Computed values

optPBE-vdW run on GaIrSr2N [P4/mmm] finished: density of states N(E) averaged over approximately E_F ± 0.2 eV = 0.595 states/eV per atom
WC run on L12 Ir3Ta finished: density of states N(E) averaged over approximately E_F ± 0.2 eV = 0.372 states/eV per atom, Fermi velocity averaged over the Fermi surface = 6.069 10⁵ m/s